DFT results

When a dilute As solute in PtSi2 (space group Pnnm) is calculated with DFT-r2SCAN, the E_sol(As) is -0.04 eV, the solution energy of As at the solubility limit is 0.26 eV and the volume change per As solute atom is 2.5 Å3. We ran DFT-r2SCAN on a dilute As solute in Ti6CN (space group P-31c) and found that its E_sol(As) is -0.90 eV, its solution energy of As at the solubility limit is 2.06 eV and its volume change per As solute atom is 13.7 Å3. We ran DFT-r2SCAN on a dilute As solute in SnGe3 (space group P-4m2) and found that its E_sol(As) is 0.28 eV, its solution energy of As at the solubility limit is 0.43 eV, its volume change per As solute atom is 7.7 Å3 and its change in heat of solution ΔH_sol on going from the elemental reference to saturation is 0.15 eV. When a dilute As solute in Ti5MoN6 (space group C2/m) is calculated with DFT-r2SCAN, the E_sol(As) is 4.04 eV, the solution energy of As at the solubility limit is 4.75 eV and the volume change per As solute atom is 3.2 Å3.